DFT results

DFT (r2SCAN) predicts that tetragonal Mo5 Ta1 (P4/mmm, #123) has a minimum Mo–Mo interatomic distance of 2.73 Å and a closest Ta–Mo contact distance of 2.78 Å.

r2SCAN+rVV10 predicts that orthorhombic ordered Mg₀.₂₅Hg₀.₇₅Te (Pmn2₁, #31) has an electron band mass of 0.06 m₀.

DFT (r2SCAN) predicts that LaRhGa2Si (Imm2) has an absorption cross section per particle volume (C_abs/V) for a small sphere immersed in water, 400 to 700 nm of 15 μm²/μm³ and an absorption cross section per particle volume (C_abs/V) for a small sphere immersed in water, 700 to 1350 nm of 5.5 μm²/μm³.

DFT (r2SCAN) predicts that monoclinic Tm₂Si₂O₇ (thulium disilicate) (C2/m, #12) has a ⟨q_Bader⟩(Tm) of 2.27 e, a ⟨q_Bader⟩(Si) of 3.33 e and a ⟨q_Bader⟩(O) of -1.60 e.

r2SCAN+rVV10 predicts that orthorhombic As1 P1 Sr2 Zn1 (Cmc2₁, #36) has an electron band mass of 0.24 m₀.

r2SCAN shifted to the HSE06 gap gives tetragonal Li2 Na4 O5 Sn1 (I4mm, #107) an absorption threshold for vertical transitions at α = 1 μm⁻¹ of 4.46 eV, a computed absorption onset relative to the band gap of 0.44 eV, an absorption threshold for vertical transitions at α = 10 μm⁻¹ of 4.78 eV, a direct absorption coefficient at 589 nm of 0.00 per μm and a limiting efficiency of a 0.5-micrometre-thick solar cell based on the direct absorption spectrum of 0.0 %.

DFT (r2SCAN) predicts that rhombohedral Cu7 Y3 Zn2 (R3̄m, #166) has a maximum ρλ over the transport axes of 18.7 ×10⁻¹⁶ Ω m².

DFT (r2SCAN) predicts that tetragonal B2 Ge1 V5 (I4/mcm, #140) has a ⟨q_Bader⟩(V) of 0.89 e, a ⟨q_Bader⟩(Ge) of -1.59 e and a ⟨q_Bader⟩(B) of -1.43 e.

r2SCAN+rVV10 predicts that orthorhombic Fr2 Pd1 Te2 (Immm, #71) has a b-axis hole mass m_h,b of 0.44 m₀, an a-axis hole effective mass of 1.3 m₀ and a m*_h,∥c of 2.6 m₀.

DFT (r2SCAN) predicts that Na3Ce2InS6 (C2/m) has a distance to the convex hull of 36 meV/atom, a cohesive energy E_c of 4.34 eV per atom and a mass density of 3.84 g/cm^3.

DFT (r2SCAN) gives hexagonal Ba2 Co12 Si7 (P6̄, #174) a Ba 5d contribution to N(E_F) in states per eV per Ba atom of 0.49, a Co 3d contribution to N(E_F) in states per eV per Co atom of 0.78 and a Si 3p contribution to N(E_F) in states per eV per Si atom of 0.30.

r2SCAN+rVV10 gives monoclinic Cs3 Na2 Np1 S6 (C2/m, #12) a closest Np–S contact distance of 2.50 Å, a closest Na–S contact distance of 2.89 Å and a closest Cs–S contact distance of 3.37 Å.